Calculated properties

formula, symmetry, system, theory, remark, result
hexagonal U-Pt compound UPt3(10-10), "P6_3/mmc, No. 194", 9.8 Å thick, DFT (PBEsol), -, density of electronic states g(E) within roughly 0.2 eV on either side of the Fermi level 1.768 states/eV per atom; spin polarisation near the Fermi level 73.97 %; maximum local spin moment 1.534 Bohr magnetons
tetragonal Mg-Hf-Zr compound MgHf4Zr5, "P4/mmm, No. 123", -, r2SCAN+rVV10+SOC, -, density of electronic states g(E) within roughly 0.2 eV on either side of the Fermi level 1.223 states/eV per atom
rhombohedral Sc2SbTe(11-20), "R3m, No. 160", 8.1 Å thick, MS0, -, density of electronic states g(E) within roughly 0.2 eV on either side of the Fermi level 0.560 states/eV per atom
rhombohedral Ni-Cu-Al compound NiCu2Al(11-20), "R3m, No. 160", 7.9 Å thick, HISS, -, density of electronic states g(E) within roughly 0.2 eV on either side of the Fermi level 0.288 states/eV per atom
orthorhombic Cu-In-Sn compound Cu2InSn(100), "Pmmn, No. 59", 6.1 Å thick, DFT-LDA, doubtful, density of electronic states g(E) within roughly 0.2 eV on either side of the Fermi level 0.372 states/eV per atom
tetragonal Sc-Fe-Zn compound Sc4FeZn3(110), "P4/mmm, No. 123", 9.1 Å thick, hybrid DFT (HSE06), -, density of electronic states g(E) within roughly 0.2 eV on either side of the Fermi level 0.509 states/eV per atom; spin polarisation near the Fermi level -4.48 %; maximum local spin moment 2.753 Bohr magnetons
tetragonal Cu-Ga-Al compound CuGaAl(100), "P4/nmm, No. 129", 22.4 Å thick, r2SCAN+D3(BJ), -, density of electronic states g(E) within roughly 0.2 eV on either side of the Fermi level 0.314 states/eV per atom
Pd6CuAl2, Fmmm, "(001) surface, 12.1 Å film", HSE03, -, density of electronic states g(E) within roughly 0.2 eV on either side of the Fermi level 0.232 states/eV per atom